Calculated properties

transition state of the gas-phase silylation Co(acac)2 + SiHCl3 → Co(SiCl3)(acac) + Hacac, quartet path; Hacac: acetylacetone (enol), acac: acetylacetonate by ωB97X-D3(BJ) → H-O distance (forming bond) 1.23 Å, H-O Mayer bond order (forming bond) 0.36
reactant complex of the gas-phase silylation MoO2(acac)2 + SiH2Cl2 → MoO2(SiHCl2)(acac) + Hacac, singlet; Hacac: acetylacetone (enol), acac: acetylacetonate by ωB97X-D3(BJ) → H-O distance (bond that the reaction forms) 2.74 Å, H-O Mayer bond order (bond that the reaction forms) 0.00
the transition state of the gas-phase protolysis Ta(CH3O)4(NH2) + NH3 → Ta(CH3O)3(NH2)2 + CH3OH, singlet path by ωB97X-D3(BJ) → H-O distance (forming bond) 1.16 Å, H-O Mayer bond order (forming bond) 0.54
gas-phase silylation MoO2(acac)2 + SiHCl3 → MoO2(SiCl3)(acac) + Hacac, Hacac: acetylacetone (enol), acac: acetylacetonate by ωB97X-D3(BJ) → H-O distance (new bond in the second product) 1.01 Å, H-O Mayer bond order (new bond in the second product) 0.86
post-reaction complex of the gas-phase protolysis Si(NH2)3(OCH3) + NH3 → Si(NH2)4 + CH3OH, singlet by ωB97X-D3(BJ) → H-O distance (bond that the reaction forms) 0.98 Å, H-O Mayer bond order (bond that the reaction forms) 0.94
transition state of the gas-phase protolysis Pt(acac)2 + HN(CH3)2 → Pt(N(CH3)2)(acac) + Hacac, singlet path; Hacac: acetylacetone (enol), acac: acetylacetonate by ωB97X-D3(BJ) → H-O distance (forming bond) 1.03 Å, H-O Mayer bond order (forming bond) 0.77
transition state of the gas-phase protolysis Pt(acac)2 + (CH3)2NNH2 → Pt(CH3N(CH3)NH)(acac) + Hacac, singlet path; Hacac: acetylacetone (enol), acac: acetylacetonate by ωB97X-D3(BJ) → H-O distance (forming bond) 0.99 Å, H-O Mayer bond order (forming bond) 0.82